Calculated properties

gaseous Yb2(C5H5)4(NH2)2 in the saturated vapor over solid Yb2(C5H5)4(NH2)2, molecular crystal, space group I222
functional: rev-vdW-DF2
remark: this method missed its lab check on differences between like compounds; melting and decomposition are ignored; this method overstates metal-organics' vapor pressures, on average over tenfold; this functional's sublimation energies depend on the pseudopotentials
mole fraction (at the temperature where the vapor pressure is 1 Torr): 1